Si(111), with one Cl on each top Si atom, surface Si atom (bonded to Si, and to 3 O of the adsorbate; 1.7 Å below the adsorbate-free surface's top heavy atom) beside reacted RuO4 (split into ClO2Ru (with Cl from the slab, on Si) and 2 × O (on Si)), coverage 0.87 per nm²
functional: r2SCAN+rVV10
remark: other products may be lower
bond length Si-Si: 2.29 Å
shortest bond length Si-O (to the adsorbate): 1.60 Å
longest bond length Si-O (to the adsorbate): 1.63 Å